When the reaction [C5H7O2]* + MoO2Cl2 → Cl* + [C5H7O2]MoO2Cl* at a full inhibitor layer of acetylacetone (enol) (bound by Hacac + OH* → C5H7O2* + H2O; 3.0 per nm²) on hydroxylated monoclinic ZrO2(-111) with 4.5 bridging OH nm⁻² (in-plane cell area 1.33 nm²) is calculated with ωB97M-V//r2SCAN+rVV10 (remark: not checked against measurements), the final-state energy with products adsorbed, relative to reactants at infinite separation is -0.60 eV.
We ran RPBE on NH2 on an otherwise clean Ni(111) surface (not dissociated, surface concentration 1.20E14 cm-2) (remark: the same calculation in r2SCAN+rVV10 missed its lab check) and found that its electronic adsorption energy ΔE_ads, exothermic negative is -2.39 eV.
We ran r²SCAN on Si on Ga's site in InGaZnO4 in P2/m (Ga and Zn ordered in rows, charge +1, Cs symmetry, local vibrational mode: the 3rd highest of 4, mainly a stretch of O-Si) and found that its fraction of the mode's kinetic energy on one O atom 1.68 Å from the defect Si atom is 0.64, its fraction of the mode's kinetic energy localized on the defect's Si atom is 0.10, its fraction of the mode's kinetic energy on an O atom 1.66 Å from the defect's Si (larger fraction of 2 such atoms) is 0.09, its proportion of the vibrational mode's kinetic energy carried by an O neighbour 1.66 Å away from the Si of the defect (lesser share of 2 such neighbours) is 0.09 and its fraction of the mode's kinetic energy on one O atom 1.64 Å from the defect Si atom is 0.05.
When the band of the rock of NH2 bonded to Si (3 modes per cell) at the reacting site before the step N-H* + Hf(OMe)4 → N-Hf(OMe)3* + MeOH on β-Si3N4(0001) covered with NH2 (6.0 nm⁻²) and NH (6.0 nm⁻²) (1.5 nm² per periodic cell) is calculated with r2SCAN+rVV10 (remark: not checked against measurements; less sure, as it couples to atoms that were held), the per-cell infrared absorption intensity for light polarized normal to the surface is 7.5 km/mol.